LMBJ predicts that KNa3O2 (Imma, #74) has a m_e* of 0.62 m_e.
DFT (PBEsol) gives the (110) surface of Ti8N3O2 (C2/m) (10.1 Å film) an average nearest-neighbor distance ⟨d_NN⟩ of 2.022 Å, a slab thickness between the outermost nuclei of 8.482 Å and a shortest interatomic distance d_min of 1.952 Å.
DFT (PBEsol) predicts that Sc2Co3Ga (P63/mmc) has an elastic constant C33 of 268.8 GPa, an elastic constant C44 of 43.12 GPa, a Poisson's ratio (Hill) of 0.319, a longitudinal sound speed in the polycrystalline material of 5.948 km s⁻¹, a S-wave velocity of the polycrystalline material of 3.065 km s⁻¹ and a Debye temperature derived from elastic moduli of 428.2 K.
DFT (PBEsol) gives a (10-11)-cut slab of Ti3In2 (≈8-Å-thick layer, film plane {411} in the underlying cubic frame) a magnetization M of 0.2 μ_B/atom.
DFT (LDA) predicts that Sr2ZnSb2 (Cmc21) (remark: doubtful: it includes the strain energy of another functional's geometry) has a ΔE_f of -0.8 eV/atom.
HISS predicts that the InAl2P2As(100) surface (I-4m2, #119) (4.0 Å thick film) has a computed band-gap energy of 3.0 eV.
DFT (r2SCAN) gives the A-type Y2O3(10-11) surface (P-3m1, #164) (22.1 Å thick film) an ionisation energy of 1.9 eV.
HISS+SOC predicts that the CaZnSbH(11-20) surface (R-3m, #166) (4.3 Å thick film) has an ionisation energy of 5.3 eV.
DFT (PBEsol) gives Ge substituting for In in Gd4RhIn (F-43m) (1 in 4) a substitution energy of -0.2 eV.
DFT (LDA) gives neutral antisite Na on the Hg sublattice (Na_Hg) in NaHgSe (C2/m, #12) (supercell of 24 atoms) a net spin magnetisation per cell of 1 Bohr magnetons and a largest atomic spin magnetic moment of 0.374 Bohr magnetons.
SCAN gives a Ca substitutional on Na (Ca_Na) (site 1 of 3) in Na2ZrSe3 (C2/m, #12) (site fraction 1/12) a computed max. energy gap near E_F of 1.641 eV and a computed HOMO-LUMO energy gap ΔE_HL of 0.000 eV.
DFT (r2SCAN) gives Sr3LiIn2 (P2/m, #10) a cell volume per atom of 34 Å³ per atom.
DFT (r2SCAN) predicts that HfNb5B4 (P4/m, #83) has an electronic density of states near the Fermi level (within about 0.4 eV) of 0.400 states/eV per atom and a mixing energy relative to Nb3B2 and Hf3B2 in the P4/mbm structure of 14.47 meV atom⁻¹.
HSE12 predicts that TiV2WN2 (Imm2) has an electronic density of states near the Fermi level (within about 0.2 eV) of 0.393 states/eV per atom.
SevenNet-0 (machine-learned potential) gives a Hf substitutional on Ti (Hf_Ti) in TiW6 (R-3m, #166) (site fraction 1/4) a substitution energy of 0.6 eV.
DFT (PBEsol) gives Ta4NbMo5 (P4/mmm) a cell volume per atom of 16 Å³ per atom.
PET-OMAD-S (machine-learned potential) gives a neutral As vacancy (site 2 of 3) in In4PAs3 (Pmn21) (32-atom cell, from the pure elements) an E_form of 2.1 eV.
HSEsol predicts that the (110) surface of HfTiGe4 (C2/m) (8.9 Å film) has a computed band-gap energy of 0.0 eV.
rev-vdW-DF2 gives a neutral Si vacancy (next to 2 Si, 4 Ta and 2 Ti) in TiTa2VSi8 (C2) (36-atom cell, from the pure elements) (remark: doubtful: it includes the strain energy of another functional's geometry) an E_form of -0.3 eV.
DFT (r2SCAN) predicts that the K2AgVSe4(100) surface (Fddd, #70) (7.3 Å thick film) has a vacuum work function of 4.1 eV.
MACE-MPA-0 (machine-learned potential) predicts that a neutral As vacancy (V_As) (site 1 of 2) in Al3P2As (Pm, #6) (48-atom host supercell, chemical potentials taken from the elemental phases) has an E_form of 3.2 eV.
r2SCAN+rVV10 gives a P substitutional on S (P_S) in Ge6SSeTe4 (P3m1, #156) (site fraction 1/4) a substitution energy of 1.0 eV.
HISS gives a (100)-cut slab of Pd5Au7 (approximately 13 Å in thickness, {10-12}-oriented in the parent hexagonal frame, cadmium in place of the outermost gold) an electronic density of states near the Fermi level (within about 0.2 eV) of 0.235 states/eV per atom.
WC gives Ti3Cr3Si2 (R32, #155) an electronic density of states near the Fermi level (within about 0.4 eV) of 1.180 states/eV per atom.